DFT results

Calculations on Hf on S's site in free-standing monolayer 2H-MoS2 with r²SCAN+rVV10 with spin–orbit coupling (remark: such values missed their lab check) yield an ε(0/+1) − E_v of 0.16 eV, an E_c − ε(0/+1) of 1.57 eV and a charge-state transition energy E(+1/0) on the absolute vacuum scale of -5.96 eV. Calculations on monoclinic (P21/c) ZrO2 where Ta occupies 3.12% of the cation sites and N occupies 1.56% of the anion sites (fully relaxed Zr31TaO63N supercell, one special quasi-random structure) with hybrid DFT (HSE06) (remark: not checked against measurements) yield an ε_∞ (mean) of 4.59.